Simulation summary

With PBEsol+DMFT, we obtain for tetragonal PdFeOTe (P4/nmm, tetragonal) a long-time d-shell moment in the paramagnet (maximum over sites) of 3.120 Bohr magnetons and a largest instantaneous d-shell magnetic moment of 3.262 Bohr magnetons.